Computed values

* Cu<sub>3</sub>Ge (copper germanide) (P-6m2), Fe replacing Cu (next to 12 Cu), dopant: Fe, 3.7%: PBEsol DOS near E<sub>F</sub> (about ±0.4 eV) 0.368 states/eV per atom, spin polarisation of the electronic states near the Fermi level -24.59 %, total magnetization of the cell 2.964 μB, maximum spin magnetic moment on a single atom 2.732 μB